Task: estimate the r²SCAN+rVV10 result for the reaction N-H* + Ta(NtBu)(NEtMe)3 → N-Ta(NtBu)(NEtMe)2* + HNEtMe (first ligand exchange) on θ-TaN(0001) with 1 ML NH on the bulk-continuation N sites (0.89 nm² cell) (remark: crowded by its periodic images; its electronic state is in doubt).
Answer: Bader net atomic charge on the reacting H atom, transition state 0.49 e and Bader net atomic charge on the reacting Ta atom, transition state 2.56 e